When AgZn2GaO4 (I-42m) is calculated with SevenNet-0 (machine-learned potential), the ΔHf is -1.30 eV atom⁻¹.

We ran HSE06 on Ti5Nb3C8 (R3m) and found that its ΔHf is -0.91 eV atom⁻¹.

We ran WC on WMoNb2O10 (P-4m2) and found that its ΔHf is -2.43 eV atom⁻¹.

We ran rev-vdW-DF2 on PbBi2TeSe3 (P2/m) and found that its ΔHf is -0.41 eV atom⁻¹.

When CoSe (R-3m) is calculated with r2SCAN (remark: doubtful: it includes the strain energy of another functional's geometry), the ΔHf is -0.14 eV atom⁻¹. In the lab, CoSe (P63/mmc) shows a formation enthalpy of -14.6 kcal/mol (298 K).

We ran r2SCAN-L on Ga6AuLa (P4/mmm) (remark: doubtful: it includes the strain energy of another functional's geometry) and found that its ΔHf is -0.43 eV atom⁻¹.

When Hf2Fe2Ir4CoNi3Ga4 (Fmm2) is calculated with PBEsol, the ΔHf is -0.47 eV atom⁻¹.

We ran r2SCAN on AuAg5Pd2Hf4 (I4mm) and found that its ΔHf is -0.34 eV atom⁻¹.

We ran HSE06 on scheelite-type ScVO4 (I41/a) and found that its ΔHf is -3.01 eV atom⁻¹.

When VGeO4 (I41md) is calculated with LDA (remark: doubtful: it includes the strain energy of another functional's geometry), the ΔHf is -2.33 eV atom⁻¹.

We ran HSE06 on RbBrF2 (R-3m) and found that its ΔHf is -1.81 eV atom⁻¹.

When Bi2Se3O10 (C2/c) is calculated with MACE-MPA-0 (machine-learned potential), the ΔHf is -1.13 eV atom⁻¹.

We ran r2SCAN on Zr2HfO (C2) and found that its ΔHf is -1.53 eV atom⁻¹.

When AlB5N6 (C2) is calculated with PBEsol+D3(BJ) (remark: doubtful: it includes the strain energy of another functional's geometry), the ΔHf is -1.25 eV atom⁻¹.

We ran r2SCAN on Ni5IrCoMn2 (Cm) and found that its ΔHf is -0.12 eV atom⁻¹.

When Pt2V5Ti (P-4m2) is calculated with r2SCAN, the ΔHf is -0.53 eV atom⁻¹.